Simulation summary

non-crystalline InGaZnO4, O atom (bonded to 2 In and 2 Zn; 3.43 Å from the defect) at interstitial H (charge -1; as H on metal; nearest metals Ga at 1.6 Å, Zn at 1.8 Å, Ga at 2.9 Å, In at 3.0 Å and Ga at 3.2 Å) by HSE06 on r²SCAN geometries (remark: such values missed their lab check; a learned potential made the glass; usually not the lowest form at this charge) -> ¹⁷O quadrupole coupling constant (C_Q) -3.61 MHz
amorphous In-Ga-Zn oxide (In:Ga:Zn = 1:3:6), O atom (bonded to 1 In, 1 Ga and 1 Zn; 1.69 Å from the defect) at interstitial H (charge -1; as a hydroxyl; nearest metals Ga at 2.3 Å, Zn at 2.4 Å, Zn at 2.7 Å, Zn at 2.8 Å and In at 3.0 Å) by LAK on r²SCAN geometries (remark: such values missed their lab check; a learned potential made the glass; metals trap two of the electrons, and in HSE06 such forms are almost never as stable as charge +1) -> ¹⁷O quadrupole coupling constant (C_Q) 2.70 MHz
amorphous In-Ga-Zn oxide (In:Ga:Zn = 10:1:1), O atom (bonded to 4 In at 2.21 to 2.30 Å), defect-free, quenched sample 4 by LAK on r²SCAN geometries (remark: such values missed their lab check; a learned potential made the glass; the sign means little, as η is near 1) -> ¹⁷O quadrupole coupling constant (C_Q) 1.35 MHz
amorphous indium gallium zinc oxide with an atomic ratio of In:Ga:Zn = 2:2:1, O atom (bonded to 1 In, 1 Ga and 1 Zn at 1.84 to 2.08 Å), no defects, quench #1 by r²SCAN with semicore states (remark: such values missed their lab check; a learned potential made the glass) -> ¹⁷O quadrupole coupling constant (C_Q) 4.81 MHz
amorphous indium gallium zinc oxide with an atomic ratio of In:Ga:Zn = 2:1:2, O atom (bonded to 2 In and 1 Ga; 3.44 Å from the defect) at interstitial H (charge -1; as a hydroxyl; nearest metals Zn at 2.4 Å, Zn at 2.4 Å, Zn at 2.6 Å, In at 2.9 Å and In at 3.0 Å) by LAK on r²SCAN geometries (remark: such values missed their lab check; a learned potential made the glass; it may ionize in a larger cell; metals trap two of the electrons, and in HSE06 such forms are almost never as stable as charge +1; includes a lasting rearrangement of the glass) -> ¹⁷O quadrupole coupling constant (C_Q) 5.50 MHz
amorphous ternary oxide containing indium and gallium in a mole ratio of 1 to 1, O atom (bonded to 2 In and 1 Ga; to 4 In without the defect; 1.97 Å from the defect) at an O vacancy (charge +2; the missing O was bonded to 1 In and 2 Ga; nearest metals Ga at 1.8 Å, In at 2.3 Å, Ga at 2.7 Å, Ga at 2.8 Å and In at 3.2 Å) by r²SCAN (remark: such values missed their lab check; a learned potential made the glass; includes a lasting rearrangement of the glass) -> ¹⁷O quadrupole coupling constant (C_Q) 3.41 MHz, η (EFG) 0.81
amorphous indium gallium zinc oxide with an atomic ratio of In:Ga:Zn = 4:2:3, O atom (bonded to 1 In, 1 Ga and 2 Zn; 3.91 Å from the defect) at interstitial H (charge -1; as H on metal; nearest metals In at 1.8 Å, In at 2.0 Å, Ga at 2.8 Å, Zn at 3.3 Å and Zn at 3.4 Å) by LAK on r²SCAN geometries (remark: such values missed their lab check; a learned potential made the glass; usually not the lowest form at this charge; includes a lasting rearrangement of the glass) -> ¹⁷O quadrupole coupling constant (C_Q) -1.61 MHz
amorphous indium gallium zinc oxide with an atomic ratio of In:Ga:Zn = 3:1:1, O atom (bonded to 2 In and 1 Ga; 2.34 Å from the defect) at interstitial H (charge -1; as H on metal; nearest metals Ga at 1.6 Å, Ga at 2.1 Å, Ga at 3.1 Å, In at 3.2 Å and In at 3.2 Å) by HSE06 on r²SCAN geometries (remark: such values missed their lab check; a learned potential made the glass; usually not the lowest form at this charge) -> ¹⁷O quadrupole coupling constant (C_Q) 6.05 MHz